Task: estimate the r²SCAN+rVV10 result for hexagonal ZrNi2Si [No. 194].
Answer: heat of formation -0.77 eV/atom

Task: estimate the r2SCAN result for trigonal AlLuF6 [No. 149].
Answer: density 5.23 g/cc, energy relative to competing phases 47 meV atom⁻¹ and cohesive energy (E_coh) 5.73 eV/atom